Computed values

r²SCAN+rVV10 gives AgZnGaSe3 (Cm) a ρ of 5.58 g cm⁻³, a formation energy ΔEcp relative to the most competing phases of 21 meV atom⁻¹ and a cohesive energy Ec of 3.26 eV per atom.

r2SCAN meta-GGA gives CsAu5 (P6/mmm, no. 191) a ρ of 13.31 g cm⁻³, a formation energy ΔEcp relative to the most competing phases of 9 meV atom⁻¹, a cohesive energy Ec of 3.14 eV per atom and an electronic density of states at the Fermi level N(EF) of 0.23 per eV per atom.

r2SCAN meta-GGA gives V5W3Re10Al2 (I4/mmm) a ρ of 15.76 g cm⁻³, a formation energy ΔEcp relative to the most competing phases of 6 meV atom⁻¹, a cohesive energy Ec of 6.81 eV per atom and an electronic density of states at the Fermi level N(EF) of 0.47 per eV per atom.

r2SCAN meta-GGA predicts that MgMnSc4Te8 (F-43m) has a ρ of 4.84 g cm⁻³, a formation energy ΔEcp relative to the most competing phases of 6 meV atom⁻¹ and a cohesive energy Ec of 4.06 eV per atom.

r2SCAN meta-GGA predicts that Au2Al3Pb (P4/nmm, no. 129) has a ρ of 9.52 g cm⁻³, a formation energy ΔEcp relative to the most competing phases of 35 meV atom⁻¹, a cohesive energy Ec of 3.75 eV per atom and an electronic density of states at the Fermi level N(EF) of 0.36 per eV per atom.

r2SCAN meta-GGA gives NaNdS2 (R-3m) a ρ of 3.93 g cm⁻³ and a formation energy ΔEcp relative to the most competing phases of -88 meV atom⁻¹.

r2SCAN meta-GGA predicts that InGa2Al3As6 (C222, no. 21) has a ρ of 4.58 g cm⁻³, a formation energy ΔEcp relative to the most competing phases of 11 meV atom⁻¹ and a cohesive energy Ec of 3.52 eV per atom.

r²SCAN+rVV10 gives BaBe2N2 (I4/mcm, no. 140) a ρ of 4.57 g cm⁻³, a formation energy ΔEcp relative to the most competing phases of -109 meV atom⁻¹ and a cohesive energy Ec of 5.11 eV per atom.

r²SCAN+rVV10 gives Sr4GeTe2 (Pnma, no. 62) a ρ of 4.41 g cm⁻³, a formation energy ΔEcp relative to the most competing phases of 121 meV atom⁻¹ and a cohesive energy Ec of 3.74 eV per atom.

r2SCAN meta-GGA gives NiPt2Te3 (C2/m) a ρ of 9.72 g cm⁻³, a formation energy ΔEcp relative to the most competing phases of 136 meV atom⁻¹, a cohesive energy Ec of 4.02 eV per atom and an electronic density of states at the Fermi level N(EF) of 0.56 per eV per atom.

r2SCAN meta-GGA gives Ba21OSe6S8F12 (Cm, no. 8) a ρ of 4.65 g cm⁻³, a formation energy ΔEcp relative to the most competing phases of 27 meV atom⁻¹ and a cohesive energy Ec of 5.04 eV per atom.

r²SCAN+U predicts that Ba3Bi3O8 (P-1, no. 2) has a ρ of 7.82 g cm⁻³ and a formation energy ΔEcp relative to the most competing phases of 33 meV atom⁻¹.